optB88-vdW run on ZnSe(11-20) slab in R3m, #160, 8.0 Å film finished: ionization potential = 5.92 eV [measured: ZnSe (F-43m): ionisation energy = 6.82 eV (vacuum-cleaved surface)]
r²SCAN run on MgSnP(0001) slab in R-3m, #166, 9.1 Å film finished: ionization potential = 3.29 eV
HSE run on ordered In0.5Ga0.5BAs2(010) slab in P1, #1, 5.5 Å film finished: ionization potential = 5.47 eV
WC run on K2HfH6(10-10) slab in P-62m, #189, 10.9 Å film finished: ionization potential = 3.97 eV
r²SCAN run on ordered Mg0.5Hg0.5Te(100) slab in Pmn21, #31, 4.6 Å film finished: ionization potential = 5.68 eV
r²SCAN run on FrAt in Pm-3m, (110) surface, 6.6 Å film finished: ionization potential = 5.00 eV
HSE run on RbRuF6 in R-3m, (11-20) surface, 7.8 Å film finished: ionization potential = 9.84 eV
mTASK run on CoPTe(001) slab in P213, #198, 5.8 Å film finished: ionization potential = 4.62 eV
GGA-PBEsol run on ordered PtS0.75Se1.25, ultrathin sheet (remark: doubtful) finished: ionization potential = 5.63 eV
r²SCAN run on MgZn2O3(110) slab in C2221, #20, 8.6 Å film finished: ionization potential = 6.30 eV
HSE run on Mg2SSe in Pmmn, (010) surface, 10.6 Å film finished: ionization potential = 5.65 eV
MGGAC run on AuSbS2(010) slab in P-1, #2, 11.6 Å film finished: ionization potential = 5.67 eV